Calculated properties

Compound	Space group	Case	Functional	Ionization energy [eV]
NiBa₂N₂	I4/mmm	(001) slab, d_slab = 18.9 Å	N12-SX	1.9
AlIn₄N₅	Cm	(010) slab, d_slab = 6.9 Å	TM	5.2
Ge₃Si₂C	I4̄m2	(100) slab, 3.7 Å film with H-terminated surfaces	r²SCAN	4.6
Zn₂MgS₃	Cmc2₁	(100) slab, d_slab = 11.6 Å	GGA-PBEsol	6.5
At	Cmce	2D slab, 4-layer stack	r2SCAN+D3(BJ)	5.8
InSn2Sb	I-42d	(110) surface, 4.6 Å film	GGA-PBEsol	4.3
Ca2CdSb2	Pnma	(110) surface, 7.7 Å film	HSE03	4.1
Ga₅P₂As₂Sb	C2	(100) slab, d_slab = 17.9 Å	GGA-PBEsol	4.8
MgCdSeTe	R3m	(11-20) surface, 11.0 Å film	GGA-PBEsol	5.5
Ga₂MgTe₄	R3̄m	2D slab, 2-layer stack	r2SCAN+rVV10	4.7
Mg₂SeI₂	-	2D slab	r²SCAN	6.5
BaTeO4	P21/c	(001) surface, 13.5 Å film	PBEsol+D3(BJ)	5.2
HgAg₂GeSe₄	I4̄2m	(100) slab, d_slab = 8.8 Å	r²SCAN	5.8
Al5NP3As	Imm2	(010) surface, 3.8 Å film	HSE	5.9
ZnSrO₂	Pnma	(100) slab, d_slab = 8.7 Å	r²SCAN	5.2
RhNaRb₂Br₆	P3̄m1	(101̄0) slab, d_slab = 12.7 Å	r²SCAN	5.6